low-density amorphous InGaZnO$_{4}$ (5.24 g/cm³), In atom (bonded to 5 O; 3.73 Å from the defect) at interstitial H (charge +1; as a hydroxyl; nearest metals Zn at 2.4 Å, Zn at 2.4 Å, Zn at 2.7 Å, In at 2.8 Å and Ga at 2.9 Å) by LAK on r2SCAN geometries (remark: such values missed their lab check, which had only other elements; a learned potential made the glass; includes a lasting rearrangement of the glass; the sign means little, as η is near 1) → ¹¹⁵In NMR quadrupolar coupling parameter C_Q 222 MHz